- Cu4ScLa (10-10) surface (P6/mmm), 3.7 Å thick film: DFT (PBEsol) work function Φ 4.38 eV